Calculated properties

Compound	Symmetry	System	Theory	Remark	Result
GeSb6S10	R-3m	-	B1WC	-	calculated Eg (direct) 0.947 eV
CaLaIr4As4	P4/mmm	+1.5% biaxial strain in the (001) plane	EV93	-	DOS near EF (about ±0.2 eV) 0.516 states/eV per atom
Ti2Ge	I4/mcm	-	r2SCAN	-	cell length a 6.178 Å; unit-cell edge length c 5.076 Å; ρ_calc 5.772 g cm⁻³; average nearest-neighbor distance 2.616 Å
Au3NbSe3Te	R3m	-	TASK	-	onset energy of strong light absorption (abs. coeff. 10/μm) 2.127 eV; reflectance at 589 nm 33.56 %; index of refraction n for 589 nm light 3.700; optical extinction coefficient at a wavelength of 589 nm 0.432; index of refraction n for 193 nm light 1.786; optical extinction coefficient at a wavelength of 193 nm 0.923
W2Pt2AlCu	P21/m	-3% biaxial strain in the (001) plane	LDA	-	DOS near EF (about ±0.4 eV) 0.465 states/eV per atom
Mo2IrCo5	Amm2	+0.75% shear strain between [010] and [100]	SCAN	-	calculated energy gap 0.00 eV
HfSi5N8	I-4	+3% biaxial strain in the (001) plane, other dimensions held	GW (G0W0 from HSE06)	-	calculated energy gap 4.94 eV
RaCrF6	R-3m	-	LAK	doubtful: it includes the strain energy of another functional's geometry	formation enthalpy -3.41 eV/atom